Task: estimate the HSE06 hybrid DFT result for a vacancy of Al next to a vacancy of O in θ-Al2O3 (C2/m) (charge 0, spin 1/2, on the Al site with 4 O at a mean 1.77 Å and the O site with 3 Al at a mean 1.83 Å, about Cs symmetry, nucleus: Al with 4 O at 1.75 to 1.81 Å, 3.13 Å from the atom with the most spin, mean of 2 alike) (remark: the isotropic part lacks core polarization).
Answer: isotropic hyperfine parameter a for ²⁷Al -1.05 MHz and ²⁷Al dipolar hyperfine coupling b (A∥ = a_iso + 2b) 0.58 MHz